DFT results

1. OFF-type SiO2 at 355 K and 1 bar, 10% SF6 in N2: VASP (PBE-D3) selectivity α 26.1